rVV10 run on rhombohedral MnCa2I6 (space group R-3) finished: elastic stiffness coefficient c44 = 6.52 GPa, maximum local spin moment = 4.535 μ_B, Poisson's ratio νH in the Hill approximation = 0.284
DFT-PBEsol run on tetragonal Au4Nb (space group I4/m) finished: elastic stiffness coefficient c44 = 43.05 GPa, Poisson's ratio νH in the Hill approximation = 0.420, longitudinal sound speed in the polycrystalline material = 3.676 km s⁻¹, polycrystalline shear wave velocity = 1.365 km s⁻¹, Debye temperature ΘD from the average sound velocity = 179.6 K
SevenNet-0 (machine-learned potential) run on tetragonal GaHg2CuS4 (space group I-4) finished: elastic stiffness coefficient c44 = 26.12 GPa, Poisson's ratio νH in the Hill approximation = 0.358
DFT-PBEsol run on rhombohedral YFrS2 (space group R-3m) finished: elastic stiffness coefficient c44 = 26.51 GPa, Poisson's ratio νH in the Hill approximation = 0.251, longitudinal sound speed in the polycrystalline material = 3.881 km s⁻¹, polycrystalline shear wave velocity = 2.239 km s⁻¹, Debye temperature ΘD from the average sound velocity = 241.8 K
PET-MAD-S 1.6 (machine-learned potential) run on trigonal NbTa2 (space group P-3m1) finished: elastic stiffness coefficient c44 = 21.86 GPa, Poisson's ratio νH in the Hill approximation = 0.402, longitudinal sound speed in the polycrystalline material = 3.402 km s⁻¹, polycrystalline shear wave velocity = 1.379 km s⁻¹, Debye temperature ΘD from the average sound velocity = 176.7 K
MEAM (force field) run on rhombohedral Co4Fe (space group R-3m) finished: elastic stiffness coefficient c44 = 67.64 GPa, Poisson's ratio νH in the Hill approximation = 0.337, longitudinal sound speed in the polycrystalline material = 6.026 km s⁻¹, polycrystalline shear wave velocity = 2.988 km s⁻¹, Debye temperature ΘD from the average sound velocity = 445.8 K
MACE-MPA-0 (machine-learned potential) run on Sc2MoO6 (space group P42/mnm) finished: elastic stiffness coefficient c44 = 70.90 GPa, Poisson's ratio νH in the Hill approximation = 0.317
PET-MAD-S 1.6 (machine-learned potential) run on Hf2GaN (space group P63/mmc) finished: elastic stiffness coefficient c44 = 123.5 GPa, Poisson's ratio νH in the Hill approximation = 0.209, longitudinal sound speed in the polycrystalline material = 5.029 km s⁻¹, polycrystalline shear wave velocity = 3.049 km s⁻¹, Debye temperature ΘD from the average sound velocity = 402.5 K
EAM (force field) run on hexagonal NiPdCo2 (space group P-6m2) finished: elastic stiffness coefficient c44 = 47.69 GPa, Poisson's ratio νH in the Hill approximation = 0.349, longitudinal sound speed in the polycrystalline material = 4.947 km s⁻¹, polycrystalline shear wave velocity = 2.382 km s⁻¹, Debye temperature ΘD from the average sound velocity = 346.5 K
DFT-PBEsol run on cubic Zn2AgPd (space group Fm-3m) finished: elastic stiffness coefficient c44 = 76.57 GPa, Poisson's ratio νH in the Hill approximation = 0.401
PET-OMat-S (machine-learned potential) run on hexagonal Al2Ir3Y (space group P6/mmm) finished: elastic stiffness coefficient c44 = 81.56 GPa, Poisson's ratio νH in the Hill approximation = 0.288, longitudinal sound speed in the polycrystalline material = 4.958 km s⁻¹, polycrystalline shear wave velocity = 2.707 km s⁻¹, Debye temperature ΘD from the average sound velocity = 348.5 K
MEAM (force field) run on Ni4Cu5 (space group I4/mmm) finished: elastic stiffness coefficient c44 = 102.0 GPa, Poisson's ratio νH in the Hill approximation = 0.315, longitudinal sound speed in the polycrystalline material = 5.322 km s⁻¹, polycrystalline shear wave velocity = 2.767 km s⁻¹, Debye temperature ΘD from the average sound velocity = 409.7 K